DFT results

crystal	system	theory	remark	result
amorphous HfO2 substrate (OH coverage 6.7 nm⁻²) on which Mo(CO)6 has reacted to give surface-bound Mo(CO)5 and free CO	reaction Mo(CO)5* + H2 → Mo(CO)4(H2)* + CO, cell footprint 1.19 nm²	rev-vdW-DF2//r2SCAN+rVV10	not checked against measurements; one patch of a glass that a learned potential made; the ligand could probably leave far faster unaided	reaction barrier from the adsorbed state 1.27 eV; transition-state energy referenced to the reactants at infinite separation 1.17 eV
bare TiN(100) slab	bis(ethylcyclopentadienyl)ruthenium adsorbed on a full inhibitor layer of diethyl sulfide (bound by Et2S → C2H5S* + C2H5*; 2.2 per nm²), less one molecule per cell,, at a gas pressure of 10 Pa, in a 1.78 nm² simulation cell	transition-state theory on r2SCAN+rVV10	not checked against measurements; with estimated vibrations	log10 of the fractional coverage of physisorbed or chemisorbed intact molecules in equilibrium with the gas at 250 °C, not counting reactions -3.8
amorphous SiO2 with 4.1 Si-CH3 groups/nm²	(1-ethyl-1,4-cyclohexadiene)(ethylbenzene)ruthenium adsorbed, cell footprint 1.45 nm²	rev-vdW-DF2//r2SCAN+rVV10	not checked against measurements; one patch of a glass that a learned potential made; the slab may have a lower form	molecular adsorption energy, E(surface + molecule) − E(surface) − E(molecule) -0.66 eV
bare copper(111)	reaction [C5H7O2]* + Ru(chd)(CO)3 → [C5H7O2]Ru(chd)(CO)2* + CO (Ru(chd)(CO)3 = tricarbonyl(1,3-cyclohexadiene)ruthenium) at a full inhibitor layer of acetylacetone (enol) (bound by Hacac → C5H7O2* + ½ H2; 2.7 per nm²), less one molecule per cell,, cell footprint 1.48 nm²	optB88-vdW//r2SCAN+rVV10	not checked against measurements; from a constrained structure, not a true saddle	transition-state energy referenced to the reactants at infinite separation 0.05 eV; reaction barrier from the adsorbed state 1.11 eV
bare tungsten(110)	reaction Al(iBu)3 → Al(iBu)2* + iBu* (Al(iBu)3 = triisobutylaluminium) at a full inhibitor layer of aniline (bound by aniline → C6H6N* + ½ H2; 2.7 per nm²), cell footprint 1.48 nm²	optB88-vdW//r2SCAN+rVV10	not checked against measurements; an unconfirmed saddle	transition-state energy referenced to the reactants at infinite separation 1.70 eV; reaction barrier from the adsorbed state 3.24 eV; inhibitor-induced shift in transition-state energy (inhibited minus uninhibited surface, each at its best site) 4.26 eV
bare ruthenium(0001)	reaction HfCp2Me2 → C12H15Hf* + H* (by C-H scission; HfCp2Me2 = bis(cyclopentadienyl)dimethylhafnium) at a full inhibitor layer of butanethiol (bound by BuSH → C4H9S* + ½ H2; 5.7 per nm²), less one molecule per cell,, cell footprint 1.57 nm²	rev-vdW-DF2//r2SCAN+rVV10	not checked against measurements; the inhibitors move aside, over an unknown barrier	E(adsorbed products) − E(separated reactants) 0.77 eV